First-principles data

When the reaction N-TiCl3* + NH3 + NH3 → N-TiCl2(NH2)* + NH3·HCl (co-reactant's ligand exchange; following N-H* + TiCl4 → N-TiCl3* + HCl; the grafted Ti is bonded to one N and two NH of the surface) on NH-terminated TiN(111) with NH at every N site of the next layer (0.93 nm² cell) is calculated with r²SCAN+rVV10 (remark: the saddle covers only a later part of the step; the saddle covers only part of the step; the saddle may be that of another motion), the Ti-N distance at the transition state (a bond that the reaction forms) is 3.60 Å, the N-H distance at the transition state (a bond that the reaction breaks) is 1.02 Å, the Ti-Cl distance at the transition state (a bond that the reaction breaks) is 5.98 Å and the lower bound on the transition state's imaginary frequency is 37 cm-1.